Simulation summary

When a Cl atom (bonded to Hf; one of 4 alike) of intact adsorbed HfCl4 on amorphous Si<sub>3</sub>N<sub>4</sub> (NH<sub>2</sub>: 4.3 nm⁻², NH: 4.3 nm⁻²) (coverage 0.86 × 10¹⁴ cm⁻²) is calculated with r2SCAN ΔSCF on r2SCAN+rVV10 geometries (remark: not checked against measurements; one small patch, and a learned potential made the glass; the surface is metastable, as it has a lower form), the Cl 2p3/2 core-level shift with respect to Hf-bound Cl in gaseous HfCl<sub>4</sub> is -3.76 eV, the initial-state contribution to the Cl 2p3/2 core-level shift relative to Cl bonded to Hf in gas-phase HfCl<sub>4</sub> is -2.51 eV and the electronic relaxation part of the chlorine 2p3/2 XPS shift, referenced to Cl attached to Hf in HfCl<sub>4</sub> vapour is -1.25 eV.
When a Cl atom (bonded to In, and to Si of the surface; one of 2 alike) of intact adsorbed InCl3 on adsorbate-free (111) surface of CoSi<sub>2</sub> with Si/Co/Si as its top three atomic layers (coverage 0.91 × 10¹⁴ cm⁻²) is calculated with r2SCAN ΔSCF on r2SCAN+rVV10 geometries (remark: not checked against measurements; at best metastable, as a reacted form is lower), the BE(Cl 2p3/2) + Φ(adsorbate-free surface) − BE(Cl 2p3/2, Cl bonded to In in InCl<sub>3</sub> gas) is -2.03 eV, the Cl 2p3/2 binding-energy shift excluding final-state relaxation, relative to Cl bound to In in gaseous InCl<sub>3</sub> and aligned to the vacuum level by adding the adsorbate-free work function is 0.61 eV and the final-state effect on the Cl 2p3/2 core-electron binding energy shift from Cl bonded to In in gaseous InCl<sub>3</sub>, with energy scales aligned by adding the adsorbate-free surface's work function is -2.64 eV.
We ran r2SCAN ΔSCF on r2SCAN+rVV10 geometries on a Cl atom (in BCl2; bonded to B; one of 2 alike) of the adsorbed product of the step O-H* + BCl3 → O-BCl2* + HCl on α-cristobalite SiO<sub>2</sub>(101) surface with 4.9 single silanol groups per nm² (coverage 0.61 × 10¹⁴ cm⁻²) (remark: not checked against measurements; the product may have lower forms) and found that its Cl 2p3/2 core-level shift with respect to B-bound Cl in gaseous BCl<sub>3</sub> is -0.95 eV, its initial-state contribution to the Cl 2p3/2 core-level shift relative to Cl bonded to B in gas-phase BCl<sub>3</sub> is -0.28 eV and its electronic relaxation part of the chlorine 2p3/2 XPS shift, referenced to Cl attached to B in BCl<sub>3</sub> vapour is -0.67 eV.
When a Cl atom (bonded to 3 Ru of the surface) of reacted SiMeCl3 (split into CH3Cl2Si (on Ru) and Cl (on Ru)) on bare Ru(0001) (coverage 0.99 per nm²) is calculated with RPBE ΔSCF on r2SCAN+rVV10 geometries (remark: not checked against measurements; other products may be lower), the core-level Cl 2p3/2 binding-energy shift (relative to Cl bonded to Si in gaseous SiMeCl3, after adding the adsorbate-free surface's work function) is -2.38 eV.
We ran r2SCAN ΔSCF on r2SCAN+rVV10 geometries on a Cl atom (bonded to Si of the surface; one of 2 alike) of reacted ZrCl4 (split into Cl2Zr (on Si) and 2 × Cl (on Si)) on bare Si(100), with buckled dimers (p(2×2)) (coverage 0.85 per nm²) (remark: not checked against measurements; other products may be lower) and found that its Cl 2p3/2 core-level shift with respect to Zr-bound Cl in gaseous ZrCl<sub>4</sub> is -2.09 eV, its initial-state contribution to the Cl 2p3/2 core-level shift relative to Cl bonded to Zr in gas-phase ZrCl<sub>4</sub> is -0.36 eV and its electronic relaxation part of the chlorine 2p3/2 XPS shift, referenced to Cl attached to Zr in ZrCl<sub>4</sub> vapour is -1.73 eV.
We ran PBEsol ΔSCF on r2SCAN+rVV10 geometries on a Cl atom (in ClGe; bonded to Ge) of reacted GeCl4 (split into ClGe (on Ru) and 3 × Cl (on Al and Ru)) on pristine RuAl (110) facet (coverage 1.00 × 10¹⁴ cm⁻²) (remark: not checked against measurements; other products may be lower; a charge-transfer final state, so the main line may lie higher) and found that its BE(Cl 2p3/2) + Φ(adsorbate-free surface) − BE(Cl 2p3/2, Cl bonded to Ge in GeCl<sub>4</sub> gas) is -3.22 eV.
We ran PBEsol ΔSCF on r2SCAN+rVV10 geometries on a Cl atom (bonded to Ga of the surface) of reacted BCl3 (split into BCl2 (on O and Zn) and Cl (on Ga)) on bare a-InGaZnO<sub>4</sub> surface (coverage 0.86 × 10¹⁴ cm⁻²) (remark: not checked against measurements; one small patch, and a learned potential made the glass; other products may be lower) and found that its Cl 2p3/2 core-level shift with respect to B-bound Cl in gaseous BCl<sub>3</sub> is -2.18 eV.
We ran PBEsol ΔSCF on r2SCAN+rVV10 geometries on a Cl atom (bonded to Ti) of intact adsorbed TiCl4 on bare NiSi(010), in the setting Pnma, whose b is the shortest axis (coverage 0.89 per nm²) (remark: not checked against measurements; the thin slab distorts; the surface is metastable, as it has a lower form; may be in another magnetic state; at best metastable, as a reacted form is lower) and found that its BE(Cl 2p3/2) + Φ(adsorbate-free surface) − BE(Cl 2p3/2, Cl bonded to Ti in TiCl<sub>4</sub> gas) is -2.99 eV.
We ran r2SCAN ΔSCF on r2SCAN+rVV10 geometries on a Cl atom (bonded to 3 Ir of the surface) of the adsorbed product of the step BCl3 → BCl2* + Cl* on Ir(111) (clean surface) (coverage 0.98 × 10¹⁴ cm⁻²) (remark: not checked against measurements; the product may have lower forms) and found that its BE(Cl 2p3/2) + Φ(adsorbate-free surface) − BE(Cl 2p3/2, Cl bonded to B in BCl<sub>3</sub> gas) is -2.57 eV, its Cl 2p3/2 binding-energy shift excluding final-state relaxation, relative to Cl bound to B in gaseous BCl<sub>3</sub> and aligned to the vacuum level by adding the adsorbate-free work function is 1.32 eV and its final-state effect on the Cl 2p3/2 core-electron binding energy shift from Cl bonded to B in gaseous BCl<sub>3</sub>, with energy scales aligned by adding the adsorbate-free surface's work function is -3.89 eV.
We ran r2SCAN ΔSCF on r2SCAN+rVV10 geometries on a Cl atom (bonded to Si; accepting an H bond from O) of intact adsorbed SiHCl3 on amorphous Al2O3 with 7.2 OH per nm² (coverage 0.90 per nm²) (remark: not checked against measurements; one small patch, and a learned potential made the glass; the surface is metastable, as it has a lower form; at best metastable, as a reacted form is lower; a bond of the surface opens) and found that its Cl 2p3/2 core-level shift with respect to Si-bound Cl in gaseous SiHCl<sub>3</sub> is -2.95 eV, its initial-state contribution to the Cl 2p3/2 core-level shift relative to Cl bonded to Si in gas-phase SiHCl<sub>3</sub> is -1.69 eV and its electronic relaxation part of the chlorine 2p3/2 XPS shift, referenced to Cl attached to Si in SiHCl<sub>3</sub> vapour is -1.26 eV.
When a Cl atom (bonded to Hf) of intact adsorbed HfCl4 on bare C54-TiSi2(001) (coverage 0.64 per nm²) is calculated with r2SCAN ΔSCF on r2SCAN+rVV10 geometries (remark: not checked against measurements; the thin slab distorts; the surface is metastable, as it has a lower form; partly dissociated, with a bond stretched by over 18%), the BE(Cl 2p3/2) + Φ(adsorbate-free surface) − BE(Cl 2p3/2, Cl bonded to Hf in HfCl<sub>4</sub> gas) is -3.96 eV, the Cl 2p3/2 binding-energy shift excluding final-state relaxation, relative to Cl bound to Hf in gaseous HfCl<sub>4</sub> and aligned to the vacuum level by adding the adsorbate-free work function is -1.91 eV and the final-state effect on the Cl 2p3/2 core-electron binding energy shift from Cl bonded to Hf in gaseous HfCl<sub>4</sub>, with energy scales aligned by adding the adsorbate-free surface's work function is -2.05 eV.
We ran PBEsol ΔSCF on r2SCAN+rVV10 geometries on a Cl atom (bonded to 3 Mo of the surface) of the adsorbed product of the step SiCl4 → SiCl3* + Cl* on bare Mo(110) (coverage 0.89 per nm²) (remark: not checked against measurements; the product may have lower forms) and found that its BE(Cl 2p3/2) + Φ(adsorbate-free surface) − BE(Cl 2p3/2, Cl bonded to Si in SiCl<sub>4</sub> gas) is -2.51 eV.
When a Cl atom (bonded to Mo) of intact adsorbed MoCl5 on pristine NiAl (110) facet (coverage 1.08 × 10¹⁴ cm⁻²) is calculated with RPBE ΔSCF on r2SCAN+rVV10 geometries (remark: not checked against measurements; may be in another magnetic state; a charge-transfer final state, so the main line may lie higher), the BE(Cl 2p3/2) + Φ(adsorbate-free surface) − BE(Cl 2p3/2, Cl bonded to H in HCl gas) is -6.17 eV.
When a Cl atom (bonded to 3 Cu of the surface; one of 2 alike) of the adsorbed product of the step MoO2Cl* → MoO2* + Cl* (earlier: MoO2Cl2 dissociates at its bond to Cl) on Cu(111) (clean surface) (coverage 1.14 × 10¹⁴ cm⁻²) is calculated with RPBE ΔSCF on r2SCAN+rVV10 geometries (remark: not checked against measurements; the product may have lower forms), the BE(Cl 2p3/2) + Φ(adsorbate-free surface) − BE(Cl 2p3/2, Cl bonded to Mo in MoO<sub>2</sub>Cl<sub>2</sub> gas) is -3.53 eV.
When a Cl atom (bonded to Mo; one of 2 alike) of intact adsorbed MoO2Cl2 on fluorinated (-111) facet of m-HfO<sub>2</sub> (θ_F = 18.3 nm⁻²) (coverage 0.76 × 10¹⁴ cm⁻²) is calculated with PBEsol ΔSCF on r2SCAN+rVV10 geometries (remark: not checked against measurements; the surface is metastable, as it has a lower form; a bond of the surface opens), the Cl 2p3/2 core-level shift with respect to Mo-bound Cl in gaseous MoO<sub>2</sub>Cl<sub>2</sub> is -0.51 eV.
When a Cl atom (bonded to Ta of the surface) of reacted SiMe3Cl (split into C3H9Si (on Ta) and Cl (on Ta)) on bare cubic TaN(100), distorted (coverage 0.65 per nm²) is calculated with RPBE ΔSCF on r2SCAN+rVV10 geometries (remark: not checked against measurements; the thin slab distorts; the surface is metastable, as it has a lower form; the slab is probably too thin, so it may be 0.4 eV off; other products may be lower), the core-level Cl 2p3/2 binding-energy shift (relative to Cl bonded to Si in gaseous SiMe3Cl, after adding the adsorbate-free surface's work function) is -3.61 eV.